First-principles data

SrTeBr6 (space group C2/m) / r²SCAN+rVV10 / mean atomic volume 34.8 A^3/atom
CaZn2TeO6 (space group R3) / r2SCAN / dE_g/dP 31.9 meV/GPa / calculated slope of E_g versus the natural logarithm of volume -4.30 eV / calculated volume deformation potential of the minimum direct band gap -4.38 eV / bulk modulus (K) 135 GPa
Mn2Fe3Zn (space group P4/mmm) / r2SCAN / imaginary part of the dielectric constant due to interband transitions at 3 eV 12 / imaginary part of the dielectric constant due to interband transitions at 5 eV 7.6
Sr₂Mg₄Zn₃Ga intermetallic (space group P-4m2) / r2SCAN / average Bader volume per Sr atom 21.9 Å3 / average Bader volume per Mg atom 10.2 Å3 / average Bader volume per Zn atom 40.7 Å3 / average Bader volume per Ga atom 37.0 Å3
zirconium iron arsenide Zr₂Fe₁₂As₇ (space group Pm) / r2SCAN / calculated electronic band gap 0.00 eV
AlCsGeO₄ (space group Imm2) / r²SCAN with spin–orbit coupling / E_g (r2SCAN+SOC) 4.56 eV
CaCu5-type Fe₅Th / r2SCAN / average Bader charge of Th 1.51 e / average Bader charge of Fe -0.30 e
Hf₂Pt₂CuZn intermetallic (space group Ibam) / r2SCAN / volume-normalised absorption cross-section of a small spherical particle in water over 400–700 nm 14 μm²/μm³ / volume-normalised absorption cross-section of a small spherical particle in water over 700–1350 nm 4.8 μm²/μm³
CaMgIr₄ intermetallic (space group F-43m) / r2SCAN / electric field gradient (EFG) V_zz at calcium nuclei 0.00 ×10²¹ V/m² / electric field gradient (EFG) V_zz at magnesium nuclei 0.00 ×10²¹ V/m²
Ca₂Al₅ intermetallic (space group C2/m) / r2SCAN / 3p-projected electron count per Al site in the occupied bands 2.5 / occupied Al 3p band centre relative to E_F -2.96 eV
Cm₂SiAt₂ (space group P-3m1) / r²SCAN+rVV10 / Bader basin volume averaged over Cm sites 22.6 Å3 / average Bader volume per Si atom 32.4 Å3 / average Bader volume per At atom 48.8 Å3
silver gold antimonide Ag₂Au₈Sb (space group P4/mmm) / r2SCAN / Drude plasma energy ħΩ_p 6.34 eV / root-mean-square Fermi velocity 9.73 ×10⁵ m/s / bulk resistivity × electron mean free path 12.7 ×10⁻¹⁶ Ω m² / ω_p,min 6.14 eV / maximum plasma frequency 6.71 eV / resistivity scaling figure of merit ρλ for the best axis 11.9 ×10⁻¹⁶ Ω m²